First-principles data

- amorphous InGaZnO4 of low density (5.24 g/cm³), Ga atom (bonded to 4 O; 3.24 Å from the defect) at interstitial H (charge +1; as a hydroxyl; nearest metals Zn at 2.4 Å, In at 2.6 Å, In at 2.9 Å, In at 3.1 Å and Ga at 3.2 Å): LAK on r2SCAN geometries (remark: such values missed their lab check; a learned potential made the glass) ⁷¹Ga quadrupole coupling constant (C_Q) -25.3 MHz